Compound, Space group, Theory, Theoretical density [g/cm3], Mean NN distance [angstrom], Lattice parameter a [angstrom], Mean interatomic distance between sulfur and its 6 nearest neighbouring atoms [angstrom], Mean interatomic distance between selenium and its 6 nearest neighbouring atoms [angstrom]
ordered PbSe0.75S0.25, #221, PBEsol, 8.204, 3.028, 6.057, 3.028, 3.028